An ordered monolayer of the silanetriol C11H26O4Si (O-H* + R-Si(OH)3 → O-Si(OH)2R* + H2O, R = 11-hydroxyundecyl) on β-Si3N4(0001) with 6.0 OH and 6.0 NH per nm² (2 molecules per nm², 1 per cell) was studied in r²SCAN+rVV10 on rev-vdW-DF2 geometries (remark: this kind of calculation missed its lab check; such changes were mostly too negative; the silanes aren't cross-linked), where its coating-induced work function change Δφ from the vacuum level shift under flat-band conditions equals -0.80 eV.

Within LAK on r²SCAN geometries, an O atom (bonded to 1 In, 1 Ga and 1 Zn; 3.27 Å from the defect) at an O vacancy holding two H (charge +2; as one H on metal and a hydroxyl; the missing O was bonded to 2 In and 1 Zn; nearest metals In at 1.9 Å, Zn at 2.3 Å, In at 2.6 Å, Ga at 2.9 Å and Ga at 3.3 Å) in amorphous indium gallium zinc oxide with an atomic ratio of In:Ga:Zn = 3:2:1 (remark: such values missed their lab check; a learned potential made the glass) is found to have a ¹⁷O QCC (C_Q) of 5.69 MHz.

The reaction Si-H* + Hf(NMe2)4 → Si-Hf(NMe2)3* + HNMe2 (ligand exchange on a hydrogen-ended surface) on Si0.5Ge0.5(100)-(2×1), with one H on each dimer atom (1.22 nm² cell) was studied in r²SCAN+rVV10 (remark: one random arrangement of the alloy), where its Hf-Si internuclear distance across the new bond in the optimized product structure equals 2.76 angstrom.

Within r²SCAN+rVV10, AlCl3 adsorbed on Si(100)-(2×1), with one H on each dimer atom (coverage 0.85 per nm², intact) (remark: not checked against measurements; counts from the monomer, though the vapour can be largely dimers) is found to have an adsorption energy, negative when adsorption is favourable of -0.74 eV.

Within HSE06, Al on Hf's site next to N on O's site in monoclinic HfO2 (space group P21/c) (charge -1, spin 1/2, on the O site with 3 Hf at a mean 2.08 Å, about C1 symmetry, nucleus: N with 1 Al at 1.99 Å and 2 Hf at 2.17 to 2.20 Å, part of the defect and with the most spin) (remark: this charge is never the stable one) is found to have a PAW-sphere p spin population of the atom of 0.528 electrons.

Within r²SCAN with semicore states, a Zn atom (bonded to 4 O at 1.89 to 2.02 Å) in amorphous In-Ga-Zn oxide (In:Ga:Zn = 1:1:4) (defect-free, quenched sample 1) (remark: such values missed their lab check; a learned potential made the glass) is found to have a ⁶⁷Zn quadrupolar coupling constant C_Q of -17.7 MHz.

the second intermediate in the aqueous cleavage of the Si-Si bond of Si(OH)F2-SiH3 (a cluster model of silicon) by F⁻ (3 further explicit waters, etchant at 1 mol/L, associative path; at this point: with the bond broken and a new group on the center) was studied in ωB97M-V/SMD//B3LYP-D4, where its IAO charge on the central Si atom equals 2.12 e and its IAO-derived partial atomic charge on the Si being displaced equals -0.30 e.

Within scalar-relativistic r²SCAN, an isolated pair of neutral Li and Cr atoms (lowest electronic state found, positive if the Cr end is positive) is found to have a dipole moment μ at an interatomic distance of 2.2 Å of -1.68 D.

P on Al's site in wurtzite AlN (space group P63mc) (in its lowest form at each charge) was studied in r2SCAN (remark: not checked against measurements), where its relaxation volume in charge state 0 equals 3.9 Å3, its dE_f/dε for biaxial strain in the (001) plane, tension positive, q = 0 equals 90 meV/% and its strain derivative of the defect formation energy under uniaxial tension along [100], charge state 0 equals 32 meV/%.

Within r²SCAN ΔSCF on r²SCAN+rVV10 geometries, a Si atom (in C3H9Si; bonded to 3 C, and to O of the surface) of the adsorbed product of the step SiMe3(NMe2) → SiMe3* + NMe2* on bare, unpassivated (100) MgO (coverage 0.71 per nm²) (remark: not checked against measurements; the product may have lower forms) is found to have a Si 2p3/2 BE shift relative to gas-phase TMSDMA (Si bonded to N and 3 C) of -0.53 eV, an initial-state part of the Si 2p3/2 shift (relative to Si bonded to N and 3 C in gaseous SiMe3(NMe2)) of 0.42 eV and a final-state (screening) part of the Si 2p3/2 shift (relative to Si bonded to N and 3 C in gaseous SiMe3(NMe2)) of -0.95 eV.

a rearranged fluorinated (-111)-oriented monoclinic ZrO2 surface with F, after adsorption of 1.5 × 10¹⁴ HF molecules/cm² (1.33 nm² cell) was studied in RPBE//r²SCAN+rVV10, where its ΔE_vac vs. the unmodified surface (referenced to the potential deep in the slab) equals -0.05 eV.

An O atom (bonded to 1 In, 2 Ga and 1 Zn; 3.23 Å from the defect) at interstitial H (charge -1; as H on metal; nearest metals In at 1.9 Å, In at 2.0 Å, In at 2.2 Å, Zn at 2.9 Å and Ga at 3.2 Å) in amorphous indium gallium zinc oxide with an atomic ratio of In:Ga:Zn = 2:2:1 was studied in r2SCAN (remark: not checked against measurements; a learned potential made the glass; usually not the lowest form at this charge; without the cell's charged background, about 0.2 eV higher per unit of positive charge; with the core hole its sign may differ), where its initial-state chemical shift of the O 1s binding energy from its mean in the defect-free film equals -0.15 eV and its initial-state O 1s core-level shift (CLS) from the same atom's binding energy in the pristine structure equals -0.06 eV.

Within r²SCAN+rVV10, the reaction H* + H* → H2(g) (recombinative desorption) at neighbouring atoms of two dimers in one row (Ge-H and Ge-H) on otherwise clean Ge(001)-2×1 in which the first atom's dimer partner is one Sn atom (2.56 nm² cell) is found to have a transition-state interatomic distance of the H–H bond made in the reaction of 1.07 angstrom, a R(Ge-H) in the transition-state geometry, shorter of the two bonds broken of 1.81 angstrom, a transition-state interatomic distance of the Ge–H bond broken in the reaction, larger of two values of 1.83 angstrom and a lower bound on the TS imaginary frequency of 1058 cm⁻¹.

Within r2SCAN, GaN (space group P63mc) (wurtzite structure, in shear on (11-22) along [11-2-3], other stresses relaxed) is found to have a strain perpendicular to the slip plane at a shear strain of 1.4% of -0.1 %, a strain perpendicular to the slip plane at a shear strain of 3.5% of -0.1 %, a strain perpendicular to the slip plane at a shear strain of 7% of 0.0 %, a strain perpendicular to the slip plane at a shear strain of 10.5% of 0.4 %, a strain perpendicular to the slip plane at a shear strain of 14% of 0.9 % and a strain perpendicular to the slip plane at a shear strain of 17.5% of 1.4 %.

The etch step (*O)3SiF + HF(g) → (*O)2SiF2 + *OH (HF breaking the Si-O back bond) on amorphous SiO2 (4.1 OH/nm²) (at a site where one Si atom starts bonded to F at 1.59, O at 1.60, O at 1.63, O at 1.63 Å, 1.45 nm² cell) was studied in RPBE//r²SCAN+rVV10 (remark: r2SCAN+rVV10 missed its lab check on barriers; one patch of a glass that a learned potential made; one site of one small amorphous model; the reference surface relaxed to a lower form; the surface is metastable, as it has a lower form), where its barrier height measured from the adsorbed state equals 1.24 eV, its TS energy relative to separated reactants equals 0.87 eV and its activation energy of the reverse reaction equals 1.66 eV.

A Si atom (bonded to 3 O at 1.62 to 1.64 Å and 1 Si at 2.49 Å; 1.5 Å from the defect's centre; 4.9 Å into the amorphous SiO2 from the interface) at an O vacancy (charge 0; 4.4 Å into the amorphous SiO2 from the interface) in a stack of atomistic model 2 of the all-amorphous SiO2-on-InGaZnO4 stack was studied in HSE06 (remark: one small model of the interface), where its ground-state intrinsic atomic orbital (IAO) charge on the silicon atom equals 1.44 e.

Within a collision-limit estimate on ωB97M(2)//PBE0-D3(BJ), the gas-phase reaction ZrF(NMe2)3 → ZrF(NMe2)2 + NMe2 (remark: not checked against measurements) is found to have a log10(k∞,max/s⁻¹) at 200 °C of -21.3, a log10(k∞,max/s⁻¹) at 300 °C of -14.1 and a log10(k∞,max/s⁻¹) at 400 °C of -9.1.

Within r²SCAN-D4/SMD//B3LYP-D4 with 12 explicit outer waters, the ligand exchange [Fe(H2O)6]²⁺ + C6H4O2²⁻ ⇄ [Fe(C6H4O2)(H2O)4]⁰ + 2 H2O in aqueous medium (ligand, in any protonation state: catecholate) (remark: the same calculation in ωB97M-V/SMD missed its lab check; the method's mean absolute error on like measurements is 1.9 log units) is found to have a log K for binding at 25 °C of 14.4.

gaseous Ti(OEt)⁻ (triplet, anion of: ethoxotitanium) was studied in PBE0-D3(BJ)//ωB97X-D3(BJ) (remark: the singlet is spin-contaminated, so the true gap is probably about twice this), where its singlet–triplet splitting ΔEST (singlet minus triplet, no ZPE) equals 0.38 eV.

the dissociative attachment process e + PtCl4 → Cl⁻ + PtCl3 in the gas phase was studied in PBE0-D3(BJ)//ωB97X-D3(BJ) (remark: not checked against measurements), where its 0 K thermochemical limit for the reaction equals -1.57 eV.

Within PBEsol + Boltzmann transport with a constant mean free path, primitive tetragonal LuRh4B4 (r2SCAN structure) (remark: the same calculation in r2SCAN missed its lab check) is found to have a normal Hall coefficient at 295 K (low field along a, negative for n-type conduction) of -0.723 ×10⁻¹⁰ m³/C, a normal Hall coefficient at 295 K in a weak magnetic field parallel to c (negative for n-type conduction) of -1.98 ×10⁻¹⁰ m³/C and a directional mean of the ordinary Hall coefficient for ωcτ ≪ 1 at 295 K (RH < 0 for electrons) of -1.14 ×10⁻¹⁰ m³/C.

The reaction Be (adatom) + In (top layer) → Be (top layer) + In (adatom) (an adatom's exchange into the top layer) on clean (11-20) face of InN (1.40 nm² cell) was studied in HSE06-D3(BJ)//r²SCAN+rVV10 (remark: not checked against measurements), where its reaction energy, E(products) − E(reactants) equals -1.82 eV and its best-site reaction energy to the product, among the sites sampled equals -2.20 eV.

Within LAK, LuOs2Si2 (space group I4/mmm) (r2SCAN structure) is found to have an average carrier speed at the Fermi level of 5.32 ×10⁵ m/s.

Within RPBE at r²SCAN's lattice, a complex of a C substitutional on N and a C substitutional on N in sinoite (Si2N2O) (charge 0, C1 symmetry) is found to have a mean C–Si distance (one C of the defect pair to 3 Si neighbours) of 1.811 angstrom and a C–Si separation averaged over 3 neighbouring Si atoms around the defect's other C atom of 1.818 angstrom.